With r2SCAN+rVV10, we obtain for a gain peak (mostly the O-H stretch of OH bonded to Hf) in the infrared difference spectrum (after less before, reacting groups only, field normal to the surface, 20 cm-1 line width) of the step Hf-O-H* + InMe3 → Hf-O-InMe2* + CH4 (earlier: HfCl4 binds at O-H and loses Cl as HCl, then H2O replaces the grafted group's Cl with OH, releasing HCl (three times)) on Q³ α-cristobalite SiO2(101) surface (4.9 SiOH nm⁻²) (slab model with a cell area of 1.6 nm²) (remark: not checked against measurements; the product may have lower forms) an increase in I_IR per cell, reported as one line of the same peak amplitude of 36 km/mol.